Simulation summary

compound; symmetry; theory; r2SCAN resistivity of a square wire of width 8 nm at 300 K [μΩ·cm]
orthorhombic Mg2Sc2Zr6C3N7; #65; r2SCAN; 47.1